{"formula": "tetragonal Sc5Ni2PtIn2", "sg": "P4/mbm", "xc": "DFT-r2SCAN", "ε2 at 0.5 eV excluding the intraband (Drude) term": 71, "ε2 at 0.75 eV excluding the intraband (Drude) term": 49, "ε2 at 1 eV excluding the intraband (Drude) term": 43, "ε2 at 1.25 eV excluding the intraband (Drude) term": 31, "ε2 at 1.5 eV excluding the intraband (Drude) term": 21, "ε2 at 2 eV excluding the intraband (Drude) term": 16}